DFT results

BiMgK (space group P4/nmm), temperature: 300, mass of: K, mass: 85.0; Boltzmann equation in r2SCAN, with K's mass set to 85; relative coherence contribution to the lattice thermal conductivity at 300 K (BTE, r2SCAN, one element's mass changed): 1.92 %; 4-phonon to total scattering rate ratio τ_4ph⁻¹/τ_tot⁻¹ for heat-carrying modes with one element's mass rescaled (phonon BTE, r2SCAN, 300 K): 20.8 %; mean free path Λ50 at which the normalized cumulative κ_lat reaches 0.5 (r²SCAN BTE, one element's mass modified, T = 300 K): 26.3 nm; lattice thermal conductivity along the a axis at 300 K from the Boltzmann transport equation in r2SCAN with the atomic mass of one element changed: 3.64 W/m·K; b-direction κph at 300 K from the Peierls–Boltzmann equation at the r²SCAN level, with one element assigned a different atomic mass: 3.64 W/m·K; r²SCAN Boltzmann transport lattice thermal conductivity κ_lat along c at 300 K with an artificial mass for one element: 1.31 W/m·K
AuSe4S2Br2 (space group P-1), (110) surface; r2SCAN+rVV10; γ_surf: 0.26 J m⁻²
ScYSe3 (space group Cmcm); r2SCAN+rVV10; bulk modulus K: 78 GPa
CdPb2TeO6 (space group C2/c); r2SCAN; computed direct gap Eg^dir: 2.95 eV
AlGaO2 (space group R-3m); Boltzmann equation in r2SCAN (remark: without scattering by electrons); κph anisotropy (most conductive over least conductive direction) at T = 300 K in r2SCAN: 2.02; minimum over directions of the r2SCAN lattice thermal conductivity (LTC) at 300 K: 22.74 W/m·K; isotropic average of the lattice thermal conductivity tensor at 300 K (Boltzmann transport, r2SCAN meta-GGA): 38.14 W/m·K
Ni2Hf3Si3 (space group Cmcm), (130) slab, ISPIN = 1; r2SCAN; work function Φ: 4.32 eV
KGd2CuS4 (space group Cmcm); Boltzmann equation in the hybrid HSE06 (remark: without scattering by spins); κL,max/κL,min at 300 K (HSE06, BTE): 2.05; lowest principal lattice thermal conductivity (LTC) at 300 K from an HSE06 phonon BTE calculation: 1.79 W/m·K; directionally averaged HSE06 κL at 300 K: 2.52 W/m·K
WCl4 (space group C2/m), (20-3) slab; r2SCAN+rVV10; γ_surf: 0.16 J m⁻²
Cd(H2PO2)2 (space group C2/c); r2SCAN+D4; formation energy: -1.20 eV per atom
KCu4Se3 (space group P4/mmm); r2SCAN; ρ: 5.67 g/cc; formation energy ΔEcp relative to the most competing phases: 13 meV per atom; cohesive energy of the solid: 3.45 eV per atom; electronic density of states at the Fermi level N(EF): 0.37 per eV per atom
Ga3Co2Ti3 (space group P4/mmm); r2SCAN; magnetic moment: 0.00 μB/atom
NbTa2Te6 (space group C2/m); r2SCAN+rVV10; volume: 26.8 Å³ per atom